First-principles data

ωB97X-D3(BJ) run on gaseous SnMe4, name: tetramethyltin finished: zero-point energy = 3.931 eV